Computed values

At the r²SCAN level, Ti3Si4C7 (R3m, rhombohedral) (under biaxial strain of +1% in the (10-10) plane) shows a strain energy of 3.092 meV per atom and a mean in-plane stress σ∥ (positive = tensile) of 4.255 GPa. At the PBEsol level, wurtzite ZnTe (P63mc) (+3.6% shear strain between [11-20] and [0001]) shows a strain energy of 2.200 meV per atom and a σ_shear of 0.694 GPa. At the LDA level, CdMgSe2 (P-4m2, tetragonal) (under biaxial strain of +0.75% in the (100) plane) shows a strain energy of 0.645 meV per atom and a mean in-plane stress σ∥ (positive = tensile) of 0.596 GPa. At the WC level, ZnMgSe2 (P3m1, trigonal) (-3% [0001] uniaxial strain, lateral dimensions fixed) shows a strain energy of 6.445 meV per atom and a tension-positive uniaxial stress of -2.737 GPa. At the MEAM (force field) level, MoPt2-type Pt2V (Immm, orthorhombic) (under biaxial strain of -2.25% in the (010) plane, other dimensions fixed) shows a strain energy of 31.40 meV per atom and a mean in-plane stress σ∥ (positive = tensile) of -16.37 GPa. At the r²SCAN level, NaRb2P (P63/mmc, hexagonal) (under biaxial strain of -0.75% in the (0001) plane) shows a strain energy of 0.438 meV per atom and a mean in-plane stress σ∥ (positive = tensile) of -0.278 GPa. According to r2SCAN+D3(BJ), Mo3WS8 (P-6m2, hexagonal) (shear strain of +2.25% between the [1-100] and [0001] directions) has a strain energy of 0.468 meV per atom and a σ_shear of 0.365 GPa. According to PET-OMAD-S (machine-learned potential), Ge3Si5 (R3m, rhombohedral) (+1.6% [0001] uniaxial strain) has a strain energy of 2.254 meV per atom and a tension-positive uniaxial stress of 2.178 GPa.